First-principles data

Within HISS, the Va_{As}-Ga_{As} associate in zinc-blende GaAs (#216) (total magnetization (μB): 1 for q = 0, 0 for q = -1, metastable minimum for q = -1) (remark: such values missed their lab check) is found to have a PL FWHM (0 K, electron capture, initial charge 0) of 0.14 eV and a luminescence band width at 0 K for capture of a hole by the defect with charge -1 of 0.13 eV.
The etch step (*Ge)2GeCl2 + H2O(g) → (*Ge)GeCl2(OH) + *GeH (H2O breaking the Ge-Ge back bond; once the site has reacted with 1 Cl2) on Ge(100)-2×1 with the dangling bond of every dimer atom saturated by one Cl (cell area 1.28 nm²) was studied in r2SCAN+rVV10 (remark: this method missed its lab check on barriers; a higher saddle may lie on the way; includes the strain of a crowded layer; the saddle covers only a later part of the step), where its intrinsic activation barrier (referenced to the adsorbed reactants) equals 0.59 eV, its transition-state energy relative to the separated reactants equals 0.13 eV and its overall E_a (max. rise from any state to a later state) equals 0.59 eV.
Within LC-ωPBE-D3(BJ)/SMD//B3LYP-D4, the aqueous cleavage of the Si-O bond of SiF3-OSi(OH)3 (a cluster model of SiO2) by water (helped by F⁻) (3 further explicit waters, etchant at 1 mol/L, associative path) (remark: this method missed its lab check) is found to have a free energy of the pre-reaction complex with respect to the isolated reactants at 25 °C of 9.1 kJ mol⁻¹, a ΔG(INT1, adduct) at 25 °C relative to separated reactants of -26.8 kJ mol⁻¹, a G_rel(TS2) at 25 °C (Si–O bond making, isolated reactants = 0) of 7.3 kJ mol⁻¹, a Gibbs free energy change from the separated reactants to the second intermediate, an adduct, at 25 °C of -5.3 kJ mol⁻¹, a relative Gibbs energy of the third transition state (hydrogen transfer, 25 °C, separated reactants = 0) of 11.6 kJ mol⁻¹ and a ΔG(separated reactants → adduct IM3) at 25 °C of 12.3 kJ mol⁻¹.
the surface reaction SiH2F2(a) → SiHF2(a) + H(a) on the Si termination of HfSi(210) (unit cell axes b < c < a) was studied in harmonic transition-state theory on optB88-vdW//rev-vdW-DF2 (remark: the same calculation in rev-vdW-DF2 missed its lab check on barriers), where its log10 of the forward rate constant in s⁻¹ at 200 °C equals 10.8, its log10 of the forward rate constant in s⁻¹ at 300 °C equals 11.3, its log10 of the forward rate constant in s⁻¹ at 400 °C equals 11.6, its log10 of the reverse rate coefficient in s⁻¹ per surface site at 300 °C, for unit coverages of the reacting species equals 12.5 and its log₁₀ of the surface reaction probability per collision from the gas phase at 300 °C equals 0.0.
Within LDA, wurtzite AlN with Be on 12.5% of the cation sites and Sn on 12.5% of the cation sites (stress-free, one quasi-random Al36Be6Sn6N48 cell, uniform polarization reversal through the layered hexagonal structure) (remark: the same calculation in r2SCAN+rVV10 missed its lab check; real films switch at far lower fields) is found to have an intrinsic coercive field for forward switching, from the steepest slope of the energy path of 25.5 MV/cm and an intrinsic E_c from the steepest slope of the path (backward) of 25.5 MV/cm.
The etch step (*O)SiF3 + Cl2(g) → *OCl + SiClF3(g) (Cl2 breaking the last Si-O back bond; once the site has reacted with 3 HF) on bare α-quartz SiO2(0001) closed by siloxane bridges (cell area 1.44 nm²) was studied in HSE06-D3(BJ)//r2SCAN+rVV10 (remark: not checked against measurements), where its energy of adsorption before reaction (negative = favourable) equals -0.25 eV, its energy of the separated products relative to the separated reactants equals 1.39 eV, its adsorbed product complex energy with respect to the isolated reactants equals 1.14 eV and its E_des of the gaseous product equals 0.25 eV.
A Zn atom (bonded to 4 O; to 3 O without the defect; 3.70 Å from the defect) at an O vacancy holding one H (charge -1; as H on metal; the missing O was bonded to 2 Ga and 1 Zn; nearest metals Ga at 1.8 Å, Ga at 1.9 Å, Ga at 3.1 Å, Ga at 3.1 Å and Zn at 3.3 Å) in Ga-Zn-O in the amorphous phase (Ga:Zn at. ratio 2:1) was studied in LAK on r2SCAN geometries (remark: such values missed their lab check; a learned potential made the glass; metals trap two of the electrons), where its ⁶⁷Zn quadrupole coupling constant (C_Q) equals 8.7 MHz.
The reaction I* + H* → HI(g) (recombinative desorption) at two bonded surface atoms (Si-I and Ge-H) on otherwise passivated Si(110):H surface (cell area 1.25 nm²) was studied in transition-state theory on HSE06-D3(BJ)//r2SCAN+rVV10 with a ωB97M-V cluster correction (remark: r2SCAN+rVV10 missed its lab check on barriers; the products lie above the transition state; the saddle may be that of another motion), where its log₁₀ k at 400 °C (barrier crossing, k in s⁻¹) equals -6.5, its log₁₀ k at 600 °C (barrier crossing, k in s⁻¹) equals -2.0, its log₁₀ k at 800 °C (barrier crossing, k in s⁻¹) equals 0.9 and its log₁₀ k at 1000 °C (barrier crossing, k in s⁻¹) equals 2.9.
The H_{i}-C_{O} associate in monoclinic Ga2O3 (oxygen site having 3 gallium neighbours, mean distance 1.91 Å, excess of spin-up over spin-down worth 1 μB at charge 0 and 0 μB at charge -1) was studied in DD-r2SCAN (remark: one charge is never the lowest (negative U); the host also self-traps holes; such barriers missed their lab check, and real ones can be far lower), where its E_b (Marcus), hole capture, q = -1 equals 0.87 eV.
Within r²SCAN, cleavage along the (210) plane of LiF (#225) (interplanar spacing 0.89 Å at the cut, both faces terminated by Li and F, 3.99 × 8.92 Å reconstruction cell) (remark: not checked against measurements) is found to have an ideal work of separation to form two relaxed surfaces in the most favorable configuration found with r2SCAN of 1.264 J m⁻².
Within ωB97X-D3(BJ), the transition state of the gas-phase ligand exchange TiCpCl3 + AlCl3 → TiCl4 + AlCpCl2 (singlet path) is found to have a bond-breaking Ti···C distance of 2.31 Å, a MBO(Ti–C) for the breaking bond of 1.28, a bond-breaking Al···Cl distance of 2.14 Å, a MBO(Al–Cl) for the breaking bond of 0.94, an incipient Ti–Cl bond distance of 2.74 Å and a Mayer bond order of the developing titanium–chlorine bond of 0.39.
Within RPBE+D4, lattice diffusion of O in Ir (remark: the same calculation in r2SCAN missed its lab check) is found to have a migration barrier of interstitial O of 2.35 eV.